First-principles data

[HSE06 on r²SCAN geometries] InGaZnO4 (amorphous, quench rate = 3 K/ps), Zn atom (bonded to 4 O at 1.97 to 2.02 Å), defect-free, quenched sample 4 (remark: such values missed their lab check; a learned potential made the glass): ⁶⁷Zn quadrupole coupling C_Q (eQV_zz/h) = 25.0 MHz